DFT results

Ga4AlP5 (I-4m2)
functional: DD-r2SCANH
remark: doubtful
refractive index n (λ = 193 nm): 2.089

GeCO4 (I-4)
functional: DFT-PBEsol
remark: doubtful: two programs disagree under PBEsol
refractive index n (λ = 193 nm): 1.892
k (193 nm): 0.866

H4NiO2I2 (Pmna), at 2.5 GPa
functional: rev-vdW-DF2
remark: doubtful
refractive index n (λ = 193 nm): 2.295

K2PdH3Cl (Amm2)
functional: DFT-HSE06
remark: doubtful: two programs disagree under PBEsol
refractive index n (λ = 193 nm): 1.925

BaCdNH (P63mc)
functional: DFT-r2SCAN
remark: doubtful: two programs disagree under PBEsol
refractive index n (λ = 193 nm): 1.868

CsO2I (C2/c)
functional: DFT-PBEsol
refractive index n (λ = 193 nm): 1.770
k (193 nm): 0.539
isotropically averaged refractive index n(λ → ∞): 2.031

AuZn2Pb (P4/mmm)
functional: DFT-PBEsol
remark: doubtful: two programs disagree under PBEsol
refractive index n (λ = 193 nm): 0.696

V3Ta5 (P4/mmm)
functional: DFT-PBEsol
refractive index n (λ = 193 nm): 1.290
k (193 nm): 2.844

Cs4BiPO5 (Cm)
functional: DFT-PBEsol
refractive index n (λ = 193 nm): 1.668
k (193 nm): 0.771
isotropically averaged refractive index n(λ → ∞): 1.933

YAlCO (P63mc)
functional: DFT-PBEsol
refractive index n (λ = 193 nm): 2.490
k (193 nm): 1.188
isotropically averaged refractive index n(λ → ∞): 2.756
ne − no: -0.401

Al4GaN4As (I-4m2), +3% uniaxial strain along [001], other dimensions held
functional: DFT-PBEsol
refractive index n (λ = 193 nm): 1.857
k (193 nm): 1.970

SbRuO3 (Pm-3m)
functional: DFT-r2SCAN
refractive index n (λ = 193 nm): 1.791
k (193 nm): 2.181